YInN2 [R-3m] / PET-MAD-S 1.6 (machine-learned potential) / shear modulus (Hill average) 85.03 GPa / Young's modulus (Hill average) 221.3 GPa / elastic constant C11 336.2 GPa / elastic constant C12 121.9 GPa / elastic constant C13 106.4 GPa / elastic constant C33 330.6 GPa
alpha-CdSO4 [Pmn21] / r²SCAN+rVV10 / shear modulus (Hill average) 31.42 GPa / Young's modulus (Hill average) 83.35 GPa
GeSi4C4Sn [Imm2] / PET-OMat-S (machine-learned potential) / shear modulus (Hill average) 91.19 GPa / Young's modulus (Hill average) 226.7 GPa
In7AlP6Sb2 [Pm] / PET-OMat-S (machine-learned potential) / shear modulus (Hill average) 27.17 GPa / Young's modulus (Hill average) 69.39 GPa / Poisson's ratio (Hill average) 0.277 / Vickers hardness (empirical estimate) 4.103 GPa / longitudinal speed of sound in a polycrystal 4.339 km/s / transverse speed of sound in a polycrystal 2.410 km/s